Calculated properties

formula; case; theory; remark; quadrupole coupling C_Q of ¹⁷O [MHz]
amorphous InGaZnO4 (cooled at 3 K/ps); "O atom (bonded to 1 In and 2 Zn; 3.77 Å from the defect) at an O vacancy (charge 0; the missing O was bonded to 1 In and 2 Ga; nearest metals Ga at 1.5 Å, Ga at 1.7 Å, In at 2.4 Å, In at 3.2 Å and Ga at 3.6 Å)"; LAK on r2SCAN geometries; "such values missed their lab check; a learned potential made the glass"; 1.32